{"formula": "rhombohedral Cd2In3AlO8", "sg": "#166", "xc": "MACE-MPA-0 (machine-learned potential)", "elastic constant C44 [GPa]": 45.16, "highest zone-centre vibration of the computed cell [cm⁻¹]": 597.7}
{"formula": "rhombohedral RuPd2Bi3", "sg": "#167", "xc": "PET-OMat-S (machine-learned potential)", "elastic constant C44 [GPa]": 43.66, "highest zone-centre vibration of the computed cell [cm⁻¹]": 176.3, "Poisson's ratio (Hill average)": 0.345, "longitudinal speed of sound in a polycrystal [km/s]": 3.394, "transverse speed of sound in a polycrystal [km/s]": 1.652, "elastic Debye temperature [K]": 196.0}
{"formula": "tetragonal FeCoNi2", "sg": "#99", "xc": "MEAM (force field)", "elastic constant C44 [GPa]": 89.07, "Poisson's ratio (Hill average)": 0.329, "longitudinal speed of sound in a polycrystal [km/s]": 5.820, "transverse speed of sound in a polycrystal [km/s]": 2.940, "elastic Debye temperature [K]": 438.2}
{"formula": "rhombohedral ScGa2AlO6", "sg": "#146", "xc": "MACE-MPA-0 (machine-learned potential)", "elastic constant C44 [GPa]": 78.51, "highest zone-centre vibration of the computed cell [cm⁻¹]": 663.7, "energy of mixing from Ga3AlO6 and Sc3AlO6 in the R3 structure [meV/atom]": 13.94, "Poisson's ratio (Hill average)": 0.300, "longitudinal speed of sound in a polycrystal [km/s]": 7.748, "transverse speed of sound in a polycrystal [km/s]": 4.140}
{"formula": "rhombohedral SnGeSTe", "sg": "#160", "xc": "PET-OMAD-S (machine-learned potential)", "elastic constant C44 [GPa]": 35.47, "Poisson's ratio (Hill average)": 0.255, "longitudinal speed of sound in a polycrystal [km/s]": 3.527, "transverse speed of sound in a polycrystal [km/s]": 2.022, "elastic Debye temperature [K]": 228.3}
{"formula": "tetragonal Al3In2Ga3N8", "sg": "#81", "xc": "MACE-MPA-0 (machine-learned potential)", "elastic constant C44 [GPa]": 134.2, "highest zone-centre vibration of the computed cell [cm⁻¹]": 744.5, "energy of mixing from In5Ga3N8 and Al5Ga3N8 in the P-4 structure [meV/atom]": 32.18, "Poisson's ratio (Hill average)": 0.270, "Vickers hardness (empirical estimate) [GPa]": 14.03, "longitudinal speed of sound in a polycrystal [km/s]": 7.411}
{"formula": "tetragonal InGaAl2Sb4", "sg": "#115", "xc": "MACE-MPA-0+D3(BJ) (machine-learned potential)", "elastic constant C44 [GPa]": 31.81}
{"formula": "rhombohedral PbSnSSe", "sg": "#160", "xc": "DFT (PBEsol)", "elastic constant C44 [GPa]": 51.23, "Poisson's ratio (Hill average)": 0.264, "longitudinal speed of sound in a polycrystal [km/s]": 3.789, "transverse speed of sound in a polycrystal [km/s]": 2.147, "elastic Debye temperature [K]": 240.3}